First-principles data

According to r²SCAN+rVV10, WMo3S3Te5 (Pm) has an enthalpy of formation of -0.51 eV atom⁻¹.
According to r²SCAN, Zn4Ge4Te3Se (P3m1) has an enthalpy of formation of 0.08 eV atom⁻¹.
In experiments on CoPt (P4/mmm), the formation enthalpy is -26.8 kJ/mol (ordered). At the LDA level, CoPt (P4/nmm) (remark: doubtful: it includes the strain energy of another functional's geometry) shows an enthalpy of formation of -0.01 eV atom⁻¹.
At the LDA level, Hf3TiS2Se6 (C2/m) (remark: doubtful: it includes the strain energy of another functional's geometry) shows an enthalpy of formation of -1.41 eV atom⁻¹.